[DFT (PBEsol)] cubic Cu [Fm-3m], Al solute atom at the (111) surface, Al substituting for a mid-terrace surface Cu atom on unreconstructed vicinal (332), close-packed B-type steps (triangular microfacet), terrace width 11.7 Å, one Al per 7.6 Å of step (remark: converged only to about 0.04 eV): work-function shift Δφ with respect to the clean surface = 0.00 eV
[DFT (PBEsol)] cubic Ni [Fm-3m], Ag solute atom at the (111) surface, unreconstructed (557) slab with close-packed, square-faceted steps and 12.0 Å terraces, Ag embedded in the outermost layer on step-foot Ni sites at 7.3 Å intervals along the step (remark: converged only to about 0.04 eV): work-function shift Δφ with respect to the clean surface = 0.00 eV
[DFT (PBEsol)] hexagonal Ru [P63/mmc], atomic fluorine adsorbed on the (0001) surface, fluorine bonded to 3 terrace ruthenium atoms in an fcc hollow in the middle of the terrace, one adsorbate per 8.1 Å of step, for the close-packed B step with a triangular microfacet on unreconstructed vicinal (01-19), terraces of mean width 10.5 Å separated by alternating A and B steps (remark: converged only to about 0.04 eV): work-function shift Δφ with respect to the clean surface = 0.07 eV
[DFT (PBEsol)] Mo [Im-3m], solute In on the (110) surface, unreconstructed, with the step along [1-11], on the vicinal (5 4 -1) surface with terraces 11.5 Å wide, one In per 8.1 Å of step, with In in place of a step-edge Mo atom (remark: converged only to about 0.04 eV): work-function shift Δφ with respect to the clean surface = 0.02 eV